Computed values

Q: What does r²SCAN give for the H_i–B_Al pair in w-aluminium nitride (q = +1) (remark: such values missed their lab check, which had only other elements)?
A: The initial-state Al 2p binding-energy shift from the perfect crystal (one atom 2.9 Å from the defect's centre) is 0.93 eV, the initial-state Al 2p binding-energy shift from the perfect crystal (mean over 3 atoms 3.0 Å from the defect's centre, the 3rd highest in value of 3 sorts there) is 0.35 eV, the initial-state Al 2p binding-energy shift from the perfect crystal (one atom 3.0 Å from the defect's centre, the 2nd highest in value of 3 sorts there) is 0.70 eV, the initial-state Al 2p binding-energy shift from the perfect crystal (one atom 3.0 Å from the defect's centre, the highest in value of 3 sorts there) is 0.80 eV, the initial-state Al 2p binding-energy shift from the perfect crystal (one atom 3.1 Å from the defect's centre) is 0.79 eV and the initial-state Al 2p binding-energy shift from the perfect crystal (mean over 2 atoms 3.2 Å from the defect's centre) is 0.58 eV.

Task: estimate the r²SCAN result for Si on Al's site next to Si on Al's site in α-Al2O3 (R-3c) (charge -2) (remark: such values missed their lab check, which had only other elements).
Answer: initial-state Al 2p binding-energy shift from the perfect crystal (one atom 3.2 Å from the defect's centre) -0.85 eV, initial-state Al 2p binding-energy shift from the perfect crystal (one atom 4.2 Å from the defect's centre) -0.50 eV, initial-state Al 2p binding-energy shift from the perfect crystal (mean over 3 atoms 4.6 Å from the defect's centre) -0.91 eV and initial-state Al 2p binding-energy shift from the perfect crystal (mean over 2 atoms 5.0 Å from the defect's centre) -0.91 eV